Simulation summary

Compound	Symmetry	Case	Theory	Remark	Result	lab value
InZrSb2	Amm2, orthorhombic	-	HSE06 hybrid DFT	-	mean density of states in a window of roughly ±0.4 eV centred on EF 0.273 states/eV per atom	-
bismuth orthotantalate	Pnc2, orthorhombic	Ga substitutional on Bi, 1 out of 4	r2SCAN meta-GGA	-	calculated largest energy gap near the Fermi level 3.474 eV; calculated electronic gap between occupied and empty levels 3.474 eV	undoped BiTaO4 (phase not stated): band gap 2.7 eV
GaCoTi2(110) surface	P4/mmm, tetragonal	3.9 Å slab	HSE06 hybrid DFT	doubtful: it includes the strain energy of another functional's geometry	E_surf 1.82 J m⁻²	-
Pb6SSe3Te2	C2/m	-	HSE06 hybrid DFT	doubtful: it includes the strain energy of another functional's geometry	ΔEf -0.53 eV/atom	-
Mo3W2S4Se6	Cm, monoclinic	neutral S vacancy (site 1 of 4), 30-atom host supercell, chemical potentials taken from the elemental phases	r2SCAN+rVV10	doubtful: it includes the strain energy of another functional's geometry	defect formation enthalpy ΔHf 3.34 eV	-
molybdenum(IV) telluride	P63mc, hexagonal	2D slab, 2L	MS1	-	VBM depth below vacuum 4.98 eV	MoTe2 (P63/mmc): ionisation energy 4.9 eV ((0001) face, photoemission)
Cu2SrO3	Cmmm, orthorhombic	Ca substitutional on Cu, 1 out of 12	PET-OMAD-S (machine-learned potential)	-	substitutional energy -3.87 eV	-
ordered MoGe0.5Si1.5(110) surface	P4mm, tetragonal	9.1 Å slab	r2SCAN meta-GGA	-	mean density of states in a window of roughly ±0.2 eV centred on EF 0.398 states/eV per atom	-